Formula  Space group  Case  Method  Intrinsic resistivity at 300 K [μΩ-cm]  lab value
TiRh2Cu  #123  -  PBEsol  30.5  -
SrPtGa  #187  -  PBEsol  23.3  -
Sr2CuZn  #38  on the lattice of Sr2IrZn  r2SCAN  21.3  -
RhCu2Al  #123  -  r2SCAN  10.4  -
CrB-type ScSi  Cmcm  -  r2SCAN  17.9  resistivity 30 μΩ cm (293 K)
Sc2TiRu3Si3  #38  -  r2SCAN  77.1  -
Ca3CuAl3Ge2  #189  -  PBEsol  30.4  -
Heusler MgYZn2  -  -  r2SCAN  11.4  -